Computed values

Al5Cu7Zr [No. 8], neutral Zr-on-Al antisite defect (ZrAl) (next to 5 Al, 8 Cu and 1 Zr), calculated in a cell of 26 atoms | DFT (PBEsol) | DOS within ~0.4 eV of EF 0.351 states/eV per atom
TiNbCAs [P63mc], neutral Nb vacancy, 32-atom cell | GAM | DOS within ~0.4 eV of EF 0.440 states/eV per atom